DFT results

WAg₂O₄ (No. 58), vacancy on the O sublattice, 8h site at (0.19, 0.42, 0.26) / r²SCAN with HSE06 band edges (remark: further charges may be stable) / unpaired electrons (charge +2): 0.00 / unpaired electrons (charge 0): 0.00 / unpaired electrons (charge -1): 1
Zr2Ga3 (Fdd2), Ga and Zr on each other's sites, charge: 0 / DFT (r2SCAN) / energy to exchange two nearby atoms: 3.36 eV